ScFe3B2 (P6/mmm) | r²SCAN | shear modulus 94.7 GPa | Young's modulus 245 GPa | Poisson ratio 0.29 | density 6.06 g/cm³ | hydrostatic bulk modulus 196 GPa | universal anisotropy index 1.2
Ti-Ni-Ga compound TiNi₁₄Ga (P4/mmm, no. 123) | r²SCAN | magnetic moment 0.45 μB/atom